DFT results

PBEsol predicts that the (100) surface of NaO2Cl (C2/c) (14.5 Å film) has an electron affinity of 2.67 eV.
r2SCAN+D3(BJ) predicts that Hf1 Sc1 Te4 (P2/m, No. 10) has a volume of 30.3 Å^3/atom.